## Au4Ag2Cd3 in C2/m
DFT-PBEsol results
ΔHf: -0.14 eV per atom

## W2Mo2NbCrC6 in Cm
DFT-HSE06 results
ΔHf: -0.04 eV per atom

## TaV4Ga3 in Immm
DFT-r2SCAN results
ΔHf: -0.21 eV per atom

## V5Mo3 in P4/mmm
DFT-PBEsol results
ΔHf: -0.10 eV per atom